Simulation summary

bare Pt(111), surface Pt atom (bonded to 9 Pt, and to N of the adsorbate; level with the adsorbate-free surface's top heavy atom; one of 3 alike) beside the adsorbed product of the step N2H4 → NHNH2* + H* (N2H4 dissociates at a bond to H), coverage 0.94 per nm² | RPBE ΔSCF on r²SCAN+rVV10 geometries (remark: the program warned about the relaxation's electronic state; the product may have lower forms) | Pt 4f7/2 core-level binding energy relative to EF (calibrated against one experimental peak): 71.31 eV | ΔBE(Pt 4f7/2) vs. the substrate peak: 0.25 eV
adsorbate-free Mo (110) facet, Pt atom (bonded to 4 C, and to 4 Mo of the surface) of intact adsorbed Pt(MeCp)Me3, surface concentration Γ = 0.89 nm⁻² | PBEsol ΔSCF on r²SCAN+rVV10 geometries (remark: its lab check passed, but had no case like this; partly dissociated, with a bond stretched by over 18%; its calibration, in a metal, may not carry over; less sure for a transition metal in a compound) | Pt 4f7/2 core-level binding energy relative to EF (calibrated against one experimental peak): 72.63 eV